Computed values

We ran HSE06 hybrid DFT on C substituting for P in Ti4N2PSb (space group P-6m2) (1 in 4) (remark: doubtful: it includes the strain energy of another functional's geometry) and found that its ΔE_sub is 2.45 eV. When Cu incorporated on the Pd sublattice (Cu_Pd) in PtPd3Al3Ge (space group R3) (1 in 12) is calculated with HSE06 hybrid DFT (remark: doubtful: it includes the strain energy of another functional's geometry), the ΔE_sub is 1.86 eV. We ran PET-OMat-S+D3(BJ) (machine-learned potential) on Cd incorporated on the Sn sublattice (Cd_Sn) in lanthanum stannate (space group Fd-3m) (1 in 8) and found that its ΔE_sub is 5.20 eV. We ran MACE-MPA-0 (machine-learned potential) on Si incorporated on the As sublattice (Si_As) in chalcopyrite zinc tin diarsenide (1 in 16) and found that its ΔE_sub is 1.03 eV. We ran r2SCAN meta-GGA on Mn substituting for Cr in Rb3CrO8 (space group I-42m) (1 in 4) and found that its ΔE_sub is 2.07 eV. When Hg substituting for In in Ir3InB (space group R-3m) (1 in 7) is calculated with MACE-MPA-0 (machine-learned potential), the ΔE_sub is 1.46 eV. We ran DFT (PBEsol) on Cs incorporated on the Rb sublattice (Cs_Rb) in RbBS3 (space group P2_1/c) (1 in 8) (remark: doubtful: the cell isn't fully relaxed) and found that its ΔE_sub is -0.14 eV. We ran r2SCAN meta-GGA on Ag substituting for Au in Hf2AuN (space group P63/mmc) (1 in 8) and found that its ΔE_sub is 1.00 eV. When Zn incorporated on the Au sublattice (Zn_Au) (next to 9 Au and 1 In) in Au5In (space group P4/mmm) (1 in 20) is calculated with DFT (PBEsol), the ΔE_sub is -0.33 eV. We ran BLYP on Sb incorporated on the P sublattice (Sb_P) in B1 indium monophosphide (1 in 16) (remark: doubtful: it includes the strain energy of another functional's geometry) and found that its ΔE_sub is 0.23 eV. We ran DFT (PBEsol) on In substituting for Zn in La2Rh3Zn (space group R-3m) (1 in 4) and found that its ΔE_sub is 0.09 eV. When Fe incorporated on the Co sublattice (Fe_Co) in CaCo2SiP (space group I4mm) (1 in 10) is calculated with SevenNet-0 (machine-learned potential), the ΔE_sub is 0.24 eV. We ran r2SCAN meta-GGA on Cd substituting for In (site 1 of 2) in Au13In3 (space group P-6m2) (1 in 6) (remark: doubtful) and found that its ΔE_sub is -0.06 eV. We ran PET-OMat-S (machine-learned potential) on Ga incorporated on the In sublattice (Ga_In) in Hf2TiInC (space group P2/m) (1 in 6) and found that its ΔE_sub is -0.31 eV. We ran r2SCAN+SOC on Nb incorporated on the Rh sublattice (Nb_Rh) in PdRhSe3 (space group R-3) (1 in 6) (remark: doubtful: it includes the strain energy of another functional's geometry) and found that its ΔE_sub is -0.76 eV. We ran PET-OMat-S (machine-learned potential) on N incorporated on the C sublattice (N_C) in YCoC (space group P4_2/mmc) (1 in 8) and found that its ΔE_sub is -1.97 eV.